Simulation summary

Crystal; Symmetry; Functional; Energy of formation [eV per atom]
Hf3Cu4Si2; P-62m; r2SCAN-L; -0.5